Calculated properties

According to PET-OMat-S (machine-learned potential), Au3In2Sn in C2/m has a polycrystalline shear modulus in the Voigt-Reuss-Hill approximation of 8.78 GPa, an isotropic Young's modulus in the Voigt–Reuss–Hill (VRH) scheme of 24.75 GPa, a polycrystalline Poisson's ratio ν (Hill average) of 0.410, a longitudinal wave velocity of the polycrystalline aggregate of 2.241 km s⁻¹, a transverse acoustic velocity v_T in polycrystalline form of 0.876 km s⁻¹ and a Debye temperature from elastic wave velocities of 104.4 K.
At the PET-OMat-S (machine-learned potential) level, ordered In0.5Ga0.25Al0.25Sb in P1 shows a polycrystalline shear modulus in the Voigt-Reuss-Hill approximation of 21.74 GPa, an isotropic Young's modulus in the Voigt–Reuss–Hill (VRH) scheme of 55.24 GPa, a Γ-point frequency of the computational cell's topmost phonon branch of 289.8 cm^-1 and a total-energy difference E − E(ordered Pm) of 0.531 meV atom⁻¹.